bare amorphous InGaZnO4, O atom (bonded to C; one of 5 alike) of intact adsorbed dicobalt hexacarbonyl tert-butylacetylene, coverage 0.86 per nm² / r²SCAN ΔSCF on r²SCAN+rVV10 geometries (remark: its lab check passed, but had no case like this; one small patch, and a learned potential made the glass) / initial-state component of the O 1s binding energy shift with respect to the substrate line: 2.51 eV
non-crystalline HfO2 layer over a non-crystalline SiO2 underlayer, O atom (bonded to 1 Si at 1.63 Å and 2 Hf at 2.13 to 2.20 Å; 4.6 Å from the defect's centre; 1.0 Å into the amorphous HfO2 from the interface) at an O vacancy (charge -1; spin moment 1 μB; 3.1 Å into the amorphous SiO2 from the interface) in a stack / PBEsol ΔSCF on HSE06 geometries (remark: atoms' shifts narrowly missed their lab check; one small model of the interface) / O 1s binding-energy shift excluding final-state screening, vs. the same atom with no defect: -0.29 eV / final-state (screening) contribution to the O 1s binding energy shift relative to the same atom in the defect-free structure: -0.02 eV
wurtzite ZnO in P6_3mc, molybdenum replacing zinc (Mo_Zn), charge +4, atom: O with 1 Mo at 1.81 Å and 2 Zn at 2.17 Å, 1.8 Å from the defect / r²SCAN ΔSCF (remark: such values missed their lab check) / initial-state contribution to the O 1s core-level shift relative to the perfect crystal: 3.36 eV
bare a-Al2O3, surface O atom (bonded to 2 Al, and to O of the adsorbate; level with the adsorbate-free surface's top heavy atom) beside adsorbed atomic O, adsorbate coverage of 0.90 per nm² / r²SCAN ΔSCF on r²SCAN+rVV10 geometries (remark: one small patch, and a learned potential made the glass) / initial-state component of the O 1s binding energy shift with respect to the substrate line: 1.11 eV
clean (0001) surface of ruthenium, O atom (bonded to C and Si, and to Ru of the surface; one of 3 alike) of intact adsorbed Si(OEt)4, adsorbate coverage of 0.99 per nm² / r²SCAN ΔSCF on r²SCAN+rVV10 geometries (remark: not checked against measurements) / initial-state part of the O 1s shift (relative to O bonded to C and Si in gaseous Si(OEt)4, after adding the adsorbate-free surface's work function): 3.09 eV
tetragonal GeO2, molybdenum replacing germanium (Mo_Ge), charge +2, atom: O with 1 Mo at 1.85 Å and 2 Ge at 1.94 to 2.04 Å, 1.8 Å from the defect / r²SCAN ΔSCF (remark: such values missed their lab check) / initial-state contribution to the O 1s core-level shift relative to the perfect crystal: 1.79 eV
trimethylsilylated α-cristobalite SiO2(101) (2.4 OSiMe3/nm², 2.4 OH/nm²), O atom (bonded to O and Si of the surface; accepting an H bond from O) of adsorbed atomic O, adsorbate coverage of 0.61 per nm² / r²SCAN ΔSCF on r²SCAN+rVV10 geometries (remark: its lab check passed, but had no case like this; one of several forms of this termination; at best metastable, as a reacted form is lower; a bond of the surface opens) / initial-state component of the O 1s binding energy shift with respect to the substrate line: 1.68 eV
amorphous SiO2 with an orthorhombic Hf0.5Zr0.5O2(100) overlayer, O atom (bonded to 1 Si at 1.68 Å, 1 Zr at 2.06 Å and 1 Hf at 2.26 Å; 2.1 Å from the defect's centre; 0.1 Å into the amorphous SiO2 from the interface) at an O vacancy (charge -1; spin moment 1 μB; 0.3 Å into the orthorhombic Hf0.5Zr0.5O2 from the interface) in a stack / PBEsol ΔSCF on HSE06 geometries (remark: atoms' shifts narrowly missed their lab check; one small model of the interface; the alloy is an ordered stand-in) / O 1s binding-energy shift excluding final-state screening, vs. the same atom with no defect: -0.41 eV / final-state (screening) contribution to the O 1s binding energy shift relative to the same atom in the defect-free structure: -0.40 eV
amorphous HfO2 on amorphous Al2O3, O atom (bonded to 1 Al at 1.84 Å and 2 Hf at 2.08 to 2.12 Å; 2.8 Å from the defect's centre; 1.7 Å into the amorphous HfO2 from the interface) at an O vacancy (charge +1; spin moment 1 μB; 3.1 Å into the amorphous HfO2 from the interface) in a stack / PBEsol ΔSCF on HSE06 geometries (remark: atoms' shifts narrowly missed their lab check; one small model of the interface) / O 1s initial-state shift with respect to the average binding energy in the interior of the amorphous HfO2 without the defect: 0.44 eV / core-hole relaxation contribution to the O 1s chemical shift vs. the defect-free a-HfO2 interior average: 0.24 eV
SiO2 on the polar planes of SiC (4H polytype, model 3), O atom (bonded to 2 Si at 1.60 to 1.67 Å with an angle of 148°; 3.4 Å from the defect's centre; 1.6 Å into the amorphous SiO2 from the interface at the C face (000-1) of 4H-SiC) at interstitial C (charge -1; spin moment 1 μB; 0.4 Å into the amorphous SiO2 from the interface at the C face (000-1) of 4H-SiC) in a stack / PBEsol ΔSCF on HSE06 geometries (remark: atoms' shifts narrowly missed their lab check; one small model of the interface; a lower structure may be missing) / O 1s binding-energy shift excluding final-state screening, vs. the same atom with no defect: -1.07 eV / final-state (screening) contribution to the O 1s binding energy shift relative to the same atom in the defect-free structure: -0.18 eV
hydroxylated monoclinic HfO2(-111), with 2.3 terminal OH and 2.3 bridging OH per nm², O atom (bonded to Ru, and to Hf of the surface; one of 2 alike) of intact adsorbed RuO4, coverage 0.76 per nm² / r²SCAN ΔSCF on r²SCAN+rVV10 geometries (remark: its lab check passed, but had no case like this) / initial-state component of the O 1s binding energy shift with respect to the substrate line: 1.24 eV
zircon (ZrSiO4), zirconium vacancy (V_Zr), charge -2, atom: O with 1 O at 1.49 Å and 1 Si at 1.70 Å, 1.9 Å from the defect / r²SCAN ΔSCF (remark: such values missed their lab check) / initial-state contribution to the O 1s core-level shift relative to the perfect crystal: 1.60 eV